According to RPBE, a (111)-oriented surface of B2 Ir2 La1 (Fddd) has a dissociative chemisorption energy of CH4 with fragments on neighbouring sites at the RPBE level of 0.27 eV.
At the RPBE level, a (001)-oriented surface of Bi4 Ni1 Sm2 (P-4m2) (remark: on the Sm side of (001), nearest to Sm) shows a dissociative chemisorption energy of CH4 with fragments on neighbouring sites at the RPBE level of 1.24 eV.
At the RPBE level, a (103)-oriented surface of Ni2 P2 Pr1 (I4/mmm) shows a dissociative chemisorption energy of CH4 with fragments on neighbouring sites at the RPBE level of 1.53 eV.